Computed values

rVV10 run on Sn₄Ge₄Te₉S₃ (P1, #1), -1.5% uniaxial deformation along [100] finished: longest distance from S to its first shell of neighbours = 2.296 Å, mean transverse strain = 0.455 %
rev-vdW-DF2 run on W₃MoS₄Se₄ (Pmm2, #25), at a pressure of 0.5 GPa finished: longest distance from S to its first shell of neighbours = 2.432 Å, change in volume = -1.131 %
DFT-r2SCAN run on AgGaSeS (I2₁2₁2₁, #24), -3% (001) biaxial strain finished: longest distance from S to its first shell of neighbours = 2.502 Å, strain normal to the (001) plane = 4.347 %
PBE+D3(BJ) run on MoReS4 (Cm), +1.2% uniaxial strain along [010] finished: longest distance from S to its first shell of neighbours = 2.438 Å, mean transverse strain = -0.356 %
DFT-r2SCAN run on Pb2SSe (C2/m), +1% biaxial strain in the (001) plane finished: longest distance from S to its first shell of neighbours = 3.030 Å, strain normal to the (001) plane = -0.730 %
PBE+D3(BJ) run on SiS2 (P21/c), +1% biaxial strain in the (100) plane finished: longest distance from S to its first shell of neighbours = 2.150 Å, strain normal to the (100) plane = -0.412 %
rev-vdW-DF2 run on Ge₄SSe₃ (Pm, #6), +0.5% uniaxial deformation along [010] finished: longest distance from S to its first shell of neighbours = 2.511 Å, mean transverse strain = -0.186 %
r²SCAN+D3(BJ) run on TiSnS₄ (Cm, #8), -3% (100) biaxial strain finished: longest distance from S to its first shell of neighbours = 2.574 Å, strain normal to the (100) plane = 1.847 %